compound, case, functional, remark, result
bare bixbyite In2O3(111), "surface O atom (bonded to In, and to Ta of the adsorbate; 1.0 Å above the adsorbate-free surface's top heavy atom) beside reacted TaCl5 (split into Cl4Ta (on In and O) and Cl (on In)), coverage 0.56 per nm²", r2SCAN+rVV10, other products may be lower, d_O-In 2.36 Å; r(O_surf–Ta_ads) 1.77 Å
bare monoclinic HfO2(-111), "N atom (in C2H6N; bonded to 2 C, and to Hf of the surface) of the adsorbed product of the step Zr(NMe2)4 → Zr(NMe2)3* + NMe2*, coverage 0.76 per nm²", r2SCAN on r2SCAN+rVV10 geometries, the product may have lower forms, "ground-state Bader charge of N -1.27 e; net Bader charge of the core-ionized nitrogen atom, core-hole charge included -1.19 e; increase in the adsorbate's Bader electron population with the core hole (an overestimate of the charge transfer) 0.28"
CH₃OH* → CH₂OH* + H* on Rh(111) with 2.5 Me-amd per nm², "1.57 nm² cell, Me-amd: N,N'-dimethylacetamidinate", r2SCAN+rVV10//rev-vdW-DF2, not checked against measurements; the slab's lower magnetic state isn't used, "reaction energy E_rxn, non-interacting separate adsorbates -0.21 eV"
Ag solute atom in the Σ7 (321)/[1̄11] symmetric tilt GB in face-centred cubic Ir, solute concentration at the boundary of 1 atom/0.83 nm², RPBE, only its sign in r2SCAN was checked against measurements, "Rice-Wang change in cleavage work per impurity atom (negative when embrittling), impurity left in place on cleavage -1.17 eV"
"bare tetragonal SrTiO3(001), TiO2-ended", "recoil ejection of Sr from the surface, single trajectory, Sr bonded to 12 O atoms of the slab and 1.85 Å lower than the highest atom, given 21.69 eV of kinetic energy along the outward normal, 1.21 nm² supercell, T = 0 K", r2SCAN molecular dynamics, -, upward displacement of the Sr atom at 7.85 fs 0.54 Å; upward displacement of the Sr atom at 16.09 fs 1.08 Å; upward displacement of the Sr atom at 23.66 fs 1.52 Å; upward displacement of the Sr atom at 33.55 fs 2.06 Å; upward displacement of the Sr atom at 41.9 fs 2.51 Å; upward displacement of the Sr atom at 51.72 fs 3.05 Å
amorphous Ga-Zn oxide (Ga:Zn = 5:1), "O atom (bonded to 3 Ga; 3.03 Å from the defect) at interstitial H (charge -1; as a hydroxyl; nearest metals Ga at 2.3 Å, Ga at 2.4 Å, Ga at 2.6 Å, Zn at 2.7 Å and Ga at 3.1 Å)", LAK on r2SCAN geometries, such values missed their lab check; a learned potential made the glass; metals trap two of the electrons, ¹⁷O quadrupolar coupling constant C_Q 4.62 MHz
β-Si₃N₄(0001) terminated with 6.0 OH nm⁻² and 6.0 NH nm⁻², "ordered monolayer of the aminosilane C15H36N2Si (O-H* + R-SiMe2(NMe2) → O-SiMe2R* + HNMe2, R = 11-aminoundecyl), coverage 2 molecules nm⁻², 1 per surface cell", BEEF-vdW on rev-vdW-DF2 geometries, this kind of calculation missed its lab check; such changes were mostly too negative, "ΔWF upon coating (vacuum-level offset, band bending not included) -0.61 eV"
an extra Rh atom in amorphous CaMgSi2O6, Fermi level at mid-gap, r2SCAN+rVV10 on r2SCAN geometries, not checked against measurements; a learned potential made the glass, stable charge state q 1 e